DFT results

RPBE//rev-vdW-DF2 gives the reaction NH3* → NH2* + H* on Ru(0001) precovered with 1.3 dmpd per nm² (1.59 nm² cell, dmpd: 2,4-dimethylpentadienyl) (remark: the clean surface's cell may differ in width) a coverage-induced shift of the transition-state energy from its clean-surface value, both relative to the gas phase of 0.16 eV.
r2SCAN+rVV10//rev-vdW-DF2 predicts that the reaction RhCp(CO)2* → RhCp(CO)* + CO* on Rh(111) precovered with 1.3 (Cp) per nm² (1.57 nm² cell) (remark: the same calculation in rev-vdW-DF2 missed its lab check on clean surfaces' barriers; the slab's lower magnetic state isn't used; the clean surface's value is doubtful) has a coverage-induced shift of the transition-state energy from its clean-surface value, both relative to the gas phase of 0.00 eV.
RPBE//rev-vdW-DF2 predicts that the loss of one Cl atom from adsorbed MoOCl4 to the Mo(110) surface, leaving MoOCl3* and Cl*, at an oxygen precoverage of 5.3 atoms per nm² (1.12 nm² cell) (remark: the layer rearranges into a higher form than its reference, and a lower one may exist; the clean surface's value is doubtful; the top lies below the separated reactants or products) has a coverage-induced shift of the transition-state energy from its clean-surface value, both relative to the gas phase of 1.33 eV.
RPBE//rev-vdW-DF2 predicts that the reaction Ir(EtCp)(cod)* → Ir(cyclo[C(CHCH3)CHCHCHCH])(cod)* + H* on Ir(111) precovered with 3.7 NH per nm² (1.61 nm² cell, cod: 1,5-cyclooctadiene) (remark: the search may have missed a lower arrangement of the layer; it binds differently on the clean surface) has a coverage-induced shift of the transition-state energy from its clean-surface value, both relative to the gas phase of 0.50 eV.
RPBE//rev-vdW-DF2 predicts that the reaction CO2* → CO* + O* on Al/Ni-terminated NiAl(110) precovered with 8.5 CO per nm² (0.94 nm² cell) (remark: the surface itself rearranges; it binds differently on the clean surface) has a coverage-induced shift of the transition-state energy from its clean-surface value, both relative to the gas phase of 1.14 eV.
optB88-vdW//rev-vdW-DF2 predicts that the reaction Cu(dmap)2* → Cu(dmap)* + dmap* on Al-terminated θ-CuAl2(001) precovered with 3.8 CH3 per nm² (1.83 nm² cell, dmap: 1-dimethylamino-2-propoxide) (remark: the same calculation in rev-vdW-DF2 missed its lab check on clean surfaces' barriers; the saddle has no imaginary mode on a rigid slab; the surface itself rearranges; the layer rearranges into a higher form than its reference, and a lower one may exist; the search may have missed a lower arrangement of the layer; it binds differently on the clean surface) has a coverage-induced shift of the transition-state energy from its clean-surface value, both relative to the gas phase of -0.09 eV.
r2SCAN+rVV10//rev-vdW-DF2 predicts that SiH4* → SiH3* + H* on Si-terminated C54-TiSi2(111) with preadsorbed CH3CH(CH3)O at 4.4 nm⁻² (1.36 nm² cell) (remark: the same calculation in rev-vdW-DF2 missed its lab check on clean surfaces' barriers; the layer has a lower arrangement that the search missed; the surface itself rearranges; counts from the reactant's rearranged layer; the top may be too high, as its layer is in a higher form than the reactant's; the search may have missed a lower arrangement of the layer; the clean surface's value is doubtful; it binds differently on the clean surface) has a coverage-induced shift of the transition-state energy from its clean-surface value, both relative to the gas phase of 0.92 eV.
optB88-vdW//rev-vdW-DF2 gives the reaction Ni(dmap)2* → Ni(CH3N(CH3)CHCH(CH3)O)(dmap)* + H* on Ni/Si-terminated NiSi(111) precovered with 2.6 Si per nm² (1.54 nm² cell, dmap: 1-dimethylamino-2-propoxide) (remark: the same calculation in rev-vdW-DF2 missed its lab check on clean surfaces' barriers; it binds differently on the clean surface) a coverage-induced shift of the transition-state energy from its clean-surface value, both relative to the gas phase of 1.06 eV.
RPBE//rev-vdW-DF2 predicts that SiH2Cl2(ads) → SiH2Cl(ads) + Cl(ads) on CoSi2(111) (Si termination, Si precoverage 16.1 nm⁻²) (1.12 nm² cell) (remark: the clean surface was searched harder than the layer; it binds differently on the clean surface) has a coverage-induced shift of the transition-state energy from its clean-surface value, both relative to the gas phase of -0.02 eV.